First-principles data

* RuGa2 [Fddd]: MN12-SX calculated energy gap 0.73 eV [experiment: band gap = 0.42 eV (thermal gap)]